Simulation summary

Pd$_8$Cr [I4/mmm, #139]; MACE-MPA-0 (machine-learned potential) (remark: not the ground state); average volume per atom 15.3 Å3/atom
ordered Si$_{0.5}$Ge$_{0.4}$Sn$_{0.1}$ [Cm, #8], $\mathrm{C_{Sn}}$ defect, 1 of 5 replaced; r²SCAN; theoretical max. energy gap near E$_F$ 0.540 eV; theoretical HOMO-LUMO gap 0.540 eV
Zn$_2$Ag$_2$CaBa [C2/m, #12], $\mathrm{Mg_{Ca}}$ defect, 1 of 4 replaced; r²SCAN; DOS within ~0.4 eV of E$_F$ 0.565 states/eV per atom
SnAg$_2$Se$_2$Te [Cmc2$_1$, #36], (010) surface plane, 3.8 Å slab; r2SCAN+SOC (remark: doubtful: it includes the strain energy of another functional's geometry); surface energy 0.24 J m-2
Mg2MnI6 [P-31m]; rVV10; K$_0$ 20 GPa
ilmenite-type ZnGeO3 [R-3], Fe substituting for Zn, 1 in 8; PBEsol+DMFT; long-time d-shell moment in the paramagnet (maximum over sites) 3.858 Bohr magnetons; maximum instantaneous local moment of a d shell 3.877 Bohr magnetons
Sn$_2$ZnCd$_3$O$_8$ [Imm2, #44], neutral $\mathrm{Zn_{Cd}}$ defect (4-fold site), simulation box of 28 atoms; HSE06; theoretical max. energy gap near E$_F$ 2.019 eV; theoretical HOMO-LUMO gap 2.019 eV
Co$_2$SrN$_2$ [I4/mcm, #140], (100) surface plane, 12.0 Å slab; PET-OMat-S (machine-learned potential); surface energy 1.82 J m-2
Al$_5$In$_2$P$_3$As$_4$ [R3m, #160], $\mathrm{Sb_{As}}$ defect (site 3 of 4), 1 of 12 replaced; r²SCAN; theoretical max. energy gap near E$_F$ 1.572 eV; theoretical HOMO-LUMO gap 1.572 eV
tantalum disilicide (TaSi$_2$) [P3$_2$12, #153], $\mathrm{Au_{Si}}$ defect, 1 of 18 replaced; r²SCAN; substitution energy 1.52 eV
NaRbO [P4/nmm, #129], (100) surface plane, 8.1 Å slab; HSE06; E$_{vac}$ − E$_{CBM}$ 0.96 eV
ScCaSe$_2$ [P4/nmm, #129]; PBEsol; ΔH$_f$ -1.82 eV atom⁻¹
Al$_3$Ga$_3$P$_5$Sb [P3m1, #156], neutral $\mathrm{v_{P}}$ defect (site 1 of 5), simulation box of 36 atoms; PBEsol; DOS within ~0.4 eV of E$_F$ 0.173 states/eV per atom
Pt$_9$TaHf$_2$ [P4/mmm, #123], $\mathrm{Ti_{Hf}}$ defect, 1 of 4 replaced; MACE-MPA-0 (machine-learned potential); substitution energy 1.00 eV
Ni$_4$Co$_3$Fe$_3$ [P3m1, #156], $\mathrm{Cu_{Ni}}$ defect (next to 3 Fe and 9 Ni), with 25% copper; PBEsol; DOS within ~0.4 eV of E$_F$ 1.075 states/eV per atom; spin polarisation in the vicinity of the Fermi level -38.21 %; total magnetic moment per cell 13.71 Bohr magnetons; largest single-site spin moment (m$_{max}$) 2.306 Bohr magnetons
Ti$_3$Nb$_2$ZrGe$_2$Si [Amm2, #38]; PET-MAD-S 1.6 (machine-learned potential); Voigt–Reuss–Hill shear modulus 81.22 GPa; VRH Young's modulus 204.5 GPa; ω$_{max}$(Γ) of the simulation cell 443.5 cm⁻¹; formation energy referenced to the P$\bar{6}$2m phases of Zr$_3$Ti$_3$Ge$_2$Si and Nb$_3$Ti$_3$Ge$_2$Si 5.955 meV atom⁻¹; isotropic Poisson ratio (VRH) 0.259; longitudinal sound velocity v$_l$ (polycrystalline) 6.185 km/s